DFT results

ZnInGaO4 (R3m), Sr on In's site, ordered model, charge -1, no free-carrier scattering, 1e20 defects/cm³ | r2SCAN + T-matrix and Boltzmann transport (remark: this method missed its lab check on dopants that give free carriers; the defect's scattering is probably a little low; the real, disordered material conducts heat much less well) | mean phonon-defect scattering rate from the force-constant change alone (0.5 THz): 0.0063 ns⁻¹ | mean phonon-defect scattering rate from the force-constant change alone (1 THz): 0.099 ns⁻¹ | mean phonon-defect scattering rate from the force-constant change alone (1.5 THz): 1.3 ns⁻¹ | mean phonon-defect scattering rate from the force-constant change alone (2 THz): 17 ns⁻¹ | mean phonon-defect scattering rate from the force-constant change alone (3 THz): 29 ns⁻¹ | mean phonon-defect scattering rate from the force-constant change alone (4 THz): 28 ns⁻¹
beta-Ga2O3 (C2/m), Pd on Ga's site, octahedral Ga site, charge +1, no free-carrier scattering, 1e20 defects/cm³ | HSE06 (partly with r2SCAN force constants) + T-matrix and Boltzmann transport (remark: the same calculation in r2SCAN missed its lab check on dopants that give free carriers; the defect's scattering is probably a little low) | mean phonon-defect scattering rate from the force-constant change alone (1.5 THz): 0.55 ns⁻¹ | mean phonon-defect scattering rate from the force-constant change alone (2 THz): 2.4 ns⁻¹ | mean phonon-defect scattering rate from the force-constant change alone (3 THz): 9.8 ns⁻¹ | mean phonon-defect scattering rate from the force-constant change alone (4 THz): 37 ns⁻¹ | mean phonon-defect scattering rate from the force-constant change alone (6 THz): 49 ns⁻¹